First-principles data

Within DFT (r2SCAN), Sr3MgSb2O9 (P-3m1) is found to have a volume of 12.7 Å³/atom.

monoclinic Ag2CdSiS4 (Pc, monoclinic) was studied in DFT (r2SCAN), where its density equals 4.51 g/cm³, its energy above competing phases equals -16 meV/atom and its cohesive energy equals 3.49 eV/atom.

triclinic CuZn3InS5 (P1, triclinic) was studied in DFT (r2SCAN), where its computed band gap equals 1.31 eV.

Within DFT (HSE06), orthorhombic SrCu2O3 (Cmmm, orthorhombic) is found to have a band gap of the HSE06 run from which G0W0 starts of 2.95 eV.